{"compound": "monoclinic La2SO6", "space_group": "C2/c", "method": "MACE-MPA-0 (machine-learned potential)", "mean atomic volume [A^3/atom]": 14.0}